formula	system	theory	remark	result
bare Si(001) slab with the (2×1) reconstruction	band of the rock of SiH3 bonded to C (mixed with the bend of SiH bonded to C and two Si; the higher in wavenumber of 2 such; one mode per cell) at the reacting site after the step SiH4(g) → SiH3* + H* (at the two atoms of one dimer (bare Si and bare C)), in-plane cell area of 2.4 nm²	rev-vdW-DF2	another conformer than in r2SCAN+rVV10; the product may have lower forms	band position (harmonic approximation) 664 cm⁻¹
low-cristobalite SiO₂(101) (single-silanol coverage: 4.9 nm⁻²)	band of the bend of OH bonded to Si (mixed with the Si-O stretch of OH bonded to Si; motion of the slab's own bonds; one mode per cell) at the reacting site before the step O-H* + Hf(NEtMe)4 → O-Hf(NEtMe)3* + HNEtMe, in-plane cell area of 1.6 nm²	rev-vdW-DF2	such values missed their lab check in r2SCAN+rVV10	band position (harmonic approximation) 976 cm⁻¹
clean Ru(0001) surface	band of the rock of CH3 bonded to Al (the lower in wavenumber of 2 such; one mode per cell) at the reacting site after the step AlMe3 → AlMe2* + Me*, in-plane cell area of 1.0 nm²	r2SCAN+rVV10	such values missed their lab check in r2SCAN+rVV10; the product may have lower forms	band position (harmonic approximation) 626 cm⁻¹; harmonic freq. (deuterated, H → D) 481 cm⁻¹
hydroxylated α-Al₂O₃(0001) (15.3 bridging OH/nm²)	loss peak (mostly the O-H stretch of OH bonded to two Al; the higher in wavenumber of 2 such) in the infrared difference spectrum (after less before, reacting groups only, field normal to the surface, 20 cm-1 line width) of the step O-H* + RuCp2 → O-Ru(C5H5)* + CpH, in-plane cell area of 1.4 nm²	r2SCAN+rVV10	such values missed their lab check in r2SCAN+rVV10; the product may have lower forms	band position (harmonic approximation) 3865 cm⁻¹